DFT results

According to HSE06 hybrid DFT, trigonal Rh2In2Sn (P-3m1, no. 164) has a K_0 of 138 GPa.

At the r2SCAN meta-GGA level, Pd4Ag2MgZn (P4/mmm) shows a K_0 of 134 GPa.

At the DFT (PBEsol) level, rhombohedral Rb3K2LiSb2 (R-3m, no. 166) shows a K_0 of 13 GPa.

At the PET-OMAD-S+D3(BJ) (machine-learned potential) level, hexagonal SrGa2P2 (P63/mmc, no. 194) shows a K_0 of 71 GPa.